| formula | symmetry | system | method | remark | work function [eV] |
|---|---|---|---|---|---|
| tetragonal intermetallic TaCu2Al(110) slab | P4/mmm, #123 | slab thickness = 10.1 Å | GGA-PBEsol | - | 4.44 |
| monoclinic intermetallic Ni2AuAgSn4(010) slab | C2/m, #12 | slab thickness = 10.2 Å | HSE | - | 4.52 |
| monoclinic CuGe2P3(010) slab | Cc, #9 | slab thickness = 5.7 Å | HSE | doubtful | 5.26 |
| ScRh2Si | I4/mmm | (100) surface, 8.2 Å film | r²SCAN | - | 3.87 |
| rhombohedral intermetallic Ba2MgAu(11-20) slab | R3m, #160 | slab thickness = 14.2 Å | r2SCAN+SOC | - | 2.68 |
| hexagonal CaZnGe (calcium zinc germanide) | P-62m, #189 | (10-10) slab, slab thickness = 11.9 Å | GGA-PBEsol | - | 2.82 |
| tetragonal intermetallic VWPd4(110) slab | P4/mmm, #123 | slab thickness = 7.7 Å | r2SCAN+SOC | - | 4.58 |
| hexagonal intermetallic NbCu2(11-20) slab | P6/mmm, #191 | slab thickness = 6.4 Å | GGA-PBEsol | - | 4.87 |
| monoclinic In3Se4 (indium selenide) | C2/m, #12 | (110) slab, slab thickness = 7.6 Å | r²SCAN | - | 4.40 |
| intermetallic Fe4Ir | - | (110) slab, ~9 Å slab cut parallel to the {310} planes of the cubic parent structure | HSE | - | 3.61 |
| PtZn3 | Pmmn | (100) surface, 4.4 Å film | GGA-PBEsol | - | 4.53 |
| rhombohedral W4C3 (tungsten carbide) | R-3m, #166 | (11-20) slab, slab thickness = 7.5 Å | r²SCAN | - | 4.57 |
| ZrHfS2Te2 | - | bismuth on the tellurium site (next to 2 Hf and 1 Zr) in a sheet, 25% Bi doping | r²SCAN | - | 5.32 |
| Ba4Sr3Ca2 | C2/m | (010) surface, 10.0 Å film | r²SCAN | - | 2.50 |
| intermetallic BaRh2In | - | (10-10) slab, roughly 12 angstroms thick, using the ordered phase's crystallographic axes, outermost rhodium atoms replaced by iridium | HSE | - | 3.10 |
| trigonal RuIr2Si2 (ruthenium iridium silicide) | P-3m1, #164 | (10-11) slab, slab thickness = 11.4 Å | r2SCAN+SOC | - | 4.86 |
| orthorhombic manganese monoboride(001) slab | Cmcm, #63 | slab thickness = 8.8 Å | r²SCAN | - | 4.53 |
| layered RhLiO2(11-20) slab | R-3m, #166 | slab thickness = 6.1 Å | vdW-DF2 | - | 4.69 |
| tetragonal intermetallic CoPtCu(110) slab | P4mm, #99 | slab thickness = 3.8 Å | WC | - | 5.12 |
| FePtCu2 | I-4m2 | (100) surface, 7.4 Å film | r2SCAN+rVV10 | - | 4.82 |
| Ta3W4Cr | P4/mmm | (110) surface, 8.9 Å film | GGA-PBEsol | - | 4.80 |
| tetragonal La3RhSe2 (lanthanum rhodium selenide) | I4/mmm, #139 | (110) slab, slab thickness = 12.1 Å | r²SCAN | - | 2.65 |
| Nb8Fe | Fmmm | (001) surface, 6.8 Å film | r²SCAN | doubtful | 4.69 |
| tetragonal CaNiRuGe2 (calcium nickel ruthenium germanide) | I-4m2, #119 | (100) slab, slab thickness = 4.0 Å | vdW-DF-C09 | - | 4.09 |